[rev-vdW-DF2] clean Cu(111), ordered monolayer of the sulfonic acid C12H26O3S (R-SO3H → RSO3* + ½ H2, R = dodecyl), 5.21 molecules per nm², 2 per cell (remark: this kind of calculation missed its lab check; such changes were mostly too negative): change in work function on coating = -0.56 eV